DFT results

ZrNbN2 in P4/mmm, +1.12% shear strain between [110] and [001] / HSE / lowest optical phonon at the zone centre (negative if imaginary): 138.1 cm⁻¹
Ti3VCN3 in R3m / GGA-PBEsol / density: 5.619 g/cm³ / mean distance to the nearest neighbour: 2.082 Å / lattice constant a: 2.961 Å / lattice constant c: 29.03 Å / mean distance from the V site to its 6 nearest neighbours: 2.074 Å
ZrPd6Sb in P4/mmm, #123 / GGA-PBEsol / resistivity at 300 K: 44 μΩ cm
Zr3C2 in R-3c / HSE / formation energy: -0.7 eV per atom